DFT results

According to PBEsol, InLi2Rh (#216) has an ω_log of 13.4 meV and an electron–phonon coupling constant times mean square phonon energy of 131 meV².

According to PBEsol, AuBiPb (#107) has an ω_log of 4.1 meV, a λ_L (clean limit) of 47 nm, a ξ_0 (clean limit) of 127 nm, a superconducting gap anisotropy on the Fermi surface of 36 % and an electron–phonon coupling constant times mean square phonon energy of 39 meV².